Crystal; Space group; System; Functional; Remark; Result
amorphous Ga2O3; -; "O atom (bonded to 3 Ga; 2.52 Å from the defect) at an O vacancy (charge +2; the missing O was bonded to 3 Ga; nearest metals Ga at 1.8 Å, Ga at 2.5 Å, Ga at 2.5 Å, Ga at 2.5 Å and Ga at 3.1 Å)"; r2SCAN; "such values missed their lab check; a learned potential made the glass; includes a lasting rearrangement of the glass"; "quadrupole coupling C_Q of ¹⁷O 5.97 MHz; field-gradient asymmetry η 0.08"
amorphous oxide of Ga and Zn in the atomic ratio 1:5; -; "O atom (bonded to 1 Ga and 2 Zn; 2.72 Å from the defect) at an O vacancy (charge 0; the missing O was bonded to 2 Ga and 1 Zn; nearest metals Ga at 1.6 Å, Ga at 1.8 Å, Zn at 2.5 Å, Zn at 3.0 Å and Zn at 3.4 Å)"; r2SCAN; "such values missed their lab check; a learned potential made the glass"; "quadrupole coupling C_Q of ¹⁷O 5.23 MHz; field-gradient asymmetry η 0.48"
decomposition of surface-bound CH3OH to surface-bound CH2OH and H on Ru(0001) with 5.9 coadsorbed Cl atoms per nm²; -; 1.02 nm² cell; optB88-vdW//rev-vdW-DF2; the same calculation in rev-vdW-DF2 missed its lab check on clean surfaces' barriers; "activation barrier from the adsorbed reactant 1.00 eV; reverse activation barrier from the separately adsorbed products 0.68 eV; energy of the transition state less that on the clean surface, both relative to the gas 0.00 eV"
wurtzite GaN; P63mc; Li on Ga's site, neutral, 2 unpaired electrons; HSE06; "from a small supercell, whose images affect the defect strongly; rough, as its distortion may be an artifact of one k-point"; "distance from Li to N (the 4th nearest N) 2.29 Å; stretching force constant between Li and N (the 4th nearest N) 0.0 eV/Å²"
Zn4SeS3; P-43m; W_i center, an ordered alloy; HSE06; -; "distance from the W atom to its nearest neighbour, S (charge +3) 2.57 Å; distance from the W atom to its nearest neighbour, S (charge +2) 2.60 Å; distance from the W atom to its nearest neighbour, Zn (charge +1) 2.60 Å; distance from the W atom to its nearest neighbour, S (charge 0) 2.36 Å; distance from the W atom to its nearest neighbour, S (charge -1) 2.42 Å"
V_O–N complex near the interface of SiO2 with Si(001), model 3; -; 0.4 Å into the amorphous SiO2 from interface 1; HISS; "one site in one model; the defect moves or rebonds away from this site; its rebonding leaves an atom further out short of a bond; the same calculation in HSE06 missed its lab check"; transition level above valence band of Si (+1/0) 0.99 eV
amorphous In-Ga-Zn oxide (In:Ga:Zn = 1:1:4); -; "Ga atom (bonded to 4 O; 2.54 Å from the defect) at interstitial H (charge -1; as a hydroxyl; nearest metals Ga at 2.5 Å, Zn at 2.6 Å, Zn at 2.6 Å, Zn at 2.9 Å and Ga at 2.9 Å)"; r2SCAN; "not checked against measurements; a learned potential made the glass; it may ionize in a larger cell; metals trap two of the electrons, and in HSE06 such forms are almost never as stable as charge +1; without the cell's charged background, about 0.2 eV higher per unit of positive charge; with the core hole its sign may differ"; "initial-state Ga 1s binding-energy shift (relative to its element's mean in the defect-free film) -0.19 eV; initial-state Ga 1s binding-energy shift (relative to the same atom without the defect) 0.16 eV"
OH/4H-SiC(0001) (1 ML, Si on-top sites); -; "band of the Si-O stretch of O bonded to Hf and Si (mixed with the Si-O stretch of OH bonded to Si; one mode per cell) at the reacting site after the step O-H* + HfCl4 → O-HfCl3* + HCl, 1.0 nm² cell"; PBEsol; "not checked against measurements; an idealized termination; the product may have lower forms"; infrared intensity (per cell, field normal to the surface) 260 km/mol
amorphous SiO2 (densified); -; reaction Si-O + NH3 → Si-NH2 + H-O of one molecule with one Si-O bond, at one 1.62 Å bond picked as typical, with the attacked Si bonded to 4 O, and the leaving O to 2 Si at an angle of 137° to the bond; transition-state theory on r²SCAN+rVV10; "not checked against measurements; the glass is a bond-switching model; other bonds change too; may be several orders of magnitude too high; includes the molecule's move from another atom, where it may react more easily; the attacked bond doesn't fully break; no tunnelling or back reaction"; log10 of the rate constant in s⁻¹ (once the molecule is beside the bond, 25 °C) -23.8
Ge(110), with one H on each top Ge atom, after adsorbing 2.9 HCl per nm²; -; 1.36 nm² cell; r²SCAN+rVV10; "a rebuilt layer, which a real surface needn't reach; from a provisional projection"; "mean Cl-Ge ICOHP (added Cl bonded to 1 Ge) -5.94 eV; mean Cl-Ge bond order ICOBI (added Cl bonded to 1 Ge) 0.84"
the aqueous cleavage of the Si-Si bond of Si(OSiH3)(SiH3)2-SiH3 (a cluster model of silicon under its native oxide) by HF2⁻; -; 3 further explicit waters, etchant at 1 mol/L, associative path; ωB97M-V/C-PCM//B3LYP-D4; this method missed its lab check; "Gibbs energy of the reactant complex relative to the separated reactants (25 °C) 39.6 kJ/mol; Gibbs energy of the first transition state relative to the separated reactants (Si-F forms and 2 H transfers, 25 °C) 58.9 kJ/mol; Gibbs energy of the first intermediate relative to the separated reactants (adduct, 25 °C) 43.0 kJ/mol; Gibbs energy of the second intermediate relative to the separated reactants (with the bond broken and a new group on the center, 25 °C) 78.4 kJ/mol; Gibbs energy of the product complex relative to the separated reactants (25 °C) -86.3 kJ/mol"
β-Si3N4(0001) with 6.0 NH2/nm² and 6.0 NH/nm²; -; band of the antisymmetric N-H stretch of hydrogen-bonded NH2 bonded to Hf and Si (one mode per cell) at the reacting site before the step N-H* + N-HfCl3* → (N)2HfCl2* + HCl (earlier: HfCl4 binds at N-H and loses Cl as HCl), 1.5 nm² cell; rev-vdW-DF2; not checked against measurements; infrared intensity (per cell, field normal to the surface) 24 km/mol
adsorbate-free Ta(110); -; "reaction Cl* + H* → HCl (ligand's removal by adsorbed hydrogen; following HCl → Cl* + H*), 1.23 nm² cell"; RPBE//r²SCAN+rVV10; "not checked against measurements; no saddle was found"; activation barrier 2.87 eV
the reaction SiH2I2* → SiHI2* + H* on Co/Si-terminated CoSi(100) precovered with 0.6 iPr-dad per nm²; -; 1.56 nm² cell, iPr-dad: 1,4-diisopropyl-1,4-diazabutadiene; RPBE//rev-vdW-DF2; "the clean surface's value is doubtful; the clean surface's cell may differ in width"; energy of the transition state less that on the clean surface, both relative to the gas -0.25 eV
adsorbate-free Ni(111); -; "surface Ni atom (bonded to H and 9 Ni; level with the adsorbate-free surface's top heavy atom; one of 2 alike) beside reacted EtSH (split into C2H5S (on Ni) and H (on Ni)), coverage 1.20 per nm²"; r²SCAN+rVV10; other products may be lower; "bond length Ni-H 1.70 Å; shortest bond length Ni-Ni 2.40 Å; longest bond length Ni-Ni 2.48 Å"
ionization of [Pt(C3H4N2)(H2O)3]²⁺ in water to H⁺ and the conjugate base [Pt(C3H4N2)(OH)(H2O)2]⁺; -; ligand, in any protonation state: imidazole; DLPNO-CCSD(T)/CBS//B3LYP-D4 plus ωB97M-V/SMD solvation with no outer waters and a literature proton hydration energy; "the same calculation in ωB97M-V/SMD missed its lab check; the method's mean absolute error on like measurements is 4.4 log units"; pKa at 25 °C -1.2